Calculated properties

DFT-r2SCAN run on tetragonal ordered In0.5Ga0.5Bi (I-42d, tetragonal) finished: D(E) averaged from about 0.2 eV below to about 0.2 eV above E_F = 0.047 states/eV per atom